Hf<sub>2</sub>Zr<sub>3</sub>N<sub>5</sub> (R-3m, rhombohedral) (uniaxial strain ∥ [1-100]: -2.4%) was studied in PBEsol, where its average volume per atom equals 11.5 Å^3/atom.
CP<sub>2</sub> (Pa-3, cubic) was studied in PBEsol, where its crystal density equals 3.546 g/cm3, its average nearest-neighbour interatomic distance equals 2.147 Å, its lattice constant a equals 5.175 Å and its mean bond length between the C site and its 6 nearest neighbours equals 2.147 Å.